DFT results

[r2SCAN+U] Tutton salt K2Ni(SO4)2·6H2O: magnetic moment = 0.06 μB/atom
[r2SCAN+U] trivanadium heptaoxide (V3O7) (space group I4/mmm): magnetic moment = 0.10 μB/atom
[DFT-r2SCAN] LaFeHf2N4 (space group Cmcm): magnetic moment = 0.00 μB/atom
[r2SCAN+rVV10] NaCa2PuTe4 (space group P2/m): magnetic moment = 0.00 μB/atom